According to r2SCAN+D3(BJ), PtTiSe<sub>3</sub>Te (No. 156) (at the lattice parameters of HfPtSe<sub>3</sub>Te) has a density of states within about 0.2 eV of the Fermi level of 0.378 states/eV per atom.

At the DFT-PBEsol level, Cs2AgRhF6 (Fm-3m) (on the lattice of Cs2KRhF6) shows a lowest optical phonon at the zone centre (negative if imaginary) of 57.89 cm⁻¹ and a birefringence (extraordinary less ordinary index) of 0.000.